CCSD(T)//ωB97X-D3(BJ) predicts that the electron-induced ionization and fragmentation of an isolated Ni(O$_2$CH) molecule into atomic nickel and a rearranged O$_2$CH⁺ ion (2 outgoing electrons) (remark: not checked against measurements) has an E$_{th}$ (thermochemical, 0 K) of 11.83 eV.

ωB97M-V//ωB97X-D3(BJ) gives the gas-phase dissociative electron attachment e⁻ + ZnH(NHtBu) → Zn(NHtBu) + H⁻ (remark: not checked against measurements) an E$_{th}$ (thermochemical, 0 K) of 2.77 eV.